P_Se in CdInAlSe4 (I-4) (1 in 20) was studied in r2SCAN, where its lattice constant a equals 5.982 angstrom, its c lattice constant equals 10.97 angstrom, its mean dopant-site bond length (CN = 3) equals 2.468 angstrom and its volumetric strain based on volume per atom equals 0.092 %. CdHg2ZnS4 (C2) was studied in r2SCAN, where its lattice constant a equals 8.180 angstrom, its unit-cell parameter b equals 11.53 angstrom, its c lattice constant equals 5.785 angstrom, its theoretical density equals 6.085 g/cc, its average nearest-neighbor distance equals 2.422 angstrom and its average nearest-neighbor distance around Hg (CN = 4) equals 2.571 angstrom. NiCu8Al3 (C2) was studied in r2SCAN, where its lattice constant a equals 5.168 angstrom, its unit-cell parameter b equals 5.163 angstrom and its c lattice constant equals 11.03 angstrom. Within r2SCAN, K2NaInBr4 (P2/m) is found to have a lattice constant a of 7.867 angstrom, a unit-cell parameter b of 4.569 angstrom and a c lattice constant of 8.024 angstrom.